First-principles data

| Crystal | Space group | Case | Functional | Remark | Substitutional energy [eV] |
|---|---|---|---|---|---|
| CdZnSeTe | R3m | silver at the zinc position, 1/7 substitution | MACE-MPA-0 (machine-learned potential) | - | 1.0 |
| In4SbAs3 | P-43m | Se substituting for Sb, 1 in 4 | PBEsol | doubtful | -0.4 |
| beta-GaSe | - | silicon at the gallium position, 1/16 substitution | optB88-vdW | doubtful: it includes the strain energy of another functional's geometry | 1.8 |
| HfZr3O8 | Amm2 | Nb substituting for Zr (site 1 of 2), 1 in 6 | SevenNet-l3i5+D3(BJ) (machine-learned potential) | - | 3.2 |